Calculated properties

DFT (LDA) predicts that Pt8Bi2Te [P4/mmm] has a density of states within about 0.4 eV of the Fermi energy of 0.434 states/eV per atom.

MACE-MPA-0+D3(BJ) (machine-learned potential) predicts that Hf₂O₈PbSi [I4̄m2] has a ΔE_f of -2.8 eV atom⁻¹.

DFT-PBE gives NbO₈TaY₂ [C222] a longest center-to-vertex distance in the O coordination polyhedron of 2.165 Å.

DFT-PBEsol predicts that an atomically thin sheet of BiSbSe₃ (under an in-plane biaxial strain of +4%) has an ionization potential of 5.8 eV.

optB88-vdW gives cubic perovskite YAlO3 [Pm-3m] a computed min. direct gap of 3.467 eV.

r²SCAN+D4 predicts that ordered In₀.₅Ga₀.₅S [R3m] (+2% equibiaxial strain in (0001)) has a computed band gap of 1.0 eV.

DFT (LDA) predicts that PbSeTeZn [R3m] (remark: doubtful: it includes the strain energy of another functional's geometry) has a ΔE_f of -0.3 eV atom⁻¹.

DFT-PBE predicts that Al₆Cu₂Mo₂Ta [Cm] (-1.6% equibiaxial strain in (001)) has a longest center-to-vertex distance in the Mo coordination polyhedron of 2.904 Å and an out-of-plane strain normal to (001) of 1.619 %.

PET-MAD-S 1.6 (machine-learned potential) gives AsIn₆P₅ [C222] (-1.6% equibiaxial strain in (001)) a wavenumber of the lowest-lying optical phonon at the Brillouin zone centre (negative if imaginary) of 59.71 cm^-1.

PET-OMAD-S (machine-learned potential) predicts that CN₃Ti₄ [R3̄m] (+0.75% equibiaxial strain in (0001)) has an energy relative to the unstrained structure of 1.675 meV atom⁻¹ and an average in-plane stress (σ_xx + σ_yy)/2 (tensile > 0) of 3.765 GPa.

PBE+U gives CaLaNiO₄ [Cmcm] a ΔE_f of -2.7 eV atom⁻¹.

WC gives Ni₅Pt [P2/m] a total magnetic moment per atom of 0.6 μ_B/atom.

DFT-PBEsol gives InB2N3 [Cmc21] (-0.75% biaxial strain in the (100) plane) a computed band gap of 1.0 eV.

SevenNet-0 (machine-learned potential) gives Al₃CoNiRh [P3m1] (remark: without LO-TO splitting) a top zone-centre optical mode of 279 cm^-1.

DFT-PBEsol predicts that CoFe₂Ni₂ [I4mm] ([001] axis strained uniaxially by -1.2%) has a density of states within about 0.2 eV of the Fermi energy of 1.005 states/eV per atom, a spin polarisation near the Fermi level of -49.12 %, a highest spin moment of any atom of 2.362 μB, an energy relative to the unstrained structure of 1.125 meV atom⁻¹ and a longitudinal stress in uniaxial tension (+) or compression (−) of -2.421 GPa.

EAM (force field) gives Ag₂AlCu [P4/mmm] (P = 16 GPa) (remark: without LO-TO splitting) a top zone-centre optical mode of 323 cm^-1.

DFT-PBE predicts that Ge2SbVO6 [Amm2] has a ΔE_f of -1.5 eV atom⁻¹.

DFT-PBE predicts that Se₄SnZr [P4̄m2] has a volumetric mass density of 5.654 g/cm3, a mean nearest-neighbour (NN) spacing of 2.682 Å, a length of lattice vector a of 4.632 Å, a unit cell dimension c of 7.198 Å and a ⟨d⟩ from the Se site to its 2 NNs of 2.682 Å.

AM05 predicts that Fe2Co3Pt3 [P-4m2] (+1.6% biaxial strain in the (001) plane) has a density of states within about 0.2 eV of the Fermi energy of 0.848 states/eV per atom, a spin polarisation near the Fermi level of -41.57 %, a highest spin moment of any atom of 2.939 μB, an energy relative to the unstrained structure of 5.578 meV atom⁻¹ and an average in-plane stress (σ_xx + σ_yy)/2 (tensile > 0) of 4.310 GPa.

PET-OMat-S (machine-learned potential) predicts that ordered AlAs₀.₇₅Sb₀.₂₅ [Amm2] has a ΔE_f of -0.4 eV atom⁻¹.

PBE+D3(BJ) predicts that HfSeTe [P3m1] ([11̄00] axis strained uniaxially by +1.5%) has a computed band gap of 0.0 eV.

In the lab, Ge3N4 (phase not stated) shows a formation enthalpy of -68.2 kJ/mol (298 K). DFT-PBE gives β-Ge₃N₄ [P6₃/m] a ΔE_f of 0.0 eV atom⁻¹.

DFT-PBEsol gives LiMg7 [P-6m2] (+1% biaxial strain in the (0001) plane) a density of states within about 0.2 eV of the Fermi energy of 0.387 states/eV per atom, an energy relative to the unstrained structure of 1.038 meV atom⁻¹ and an average in-plane stress (σ_xx + σ_yy)/2 (tensile > 0) of 0.789 GPa.

WC predicts that S₂Se₂TaW [P3m1] has a density of states within about 0.2 eV of the Fermi energy of 0.433 states/eV per atom.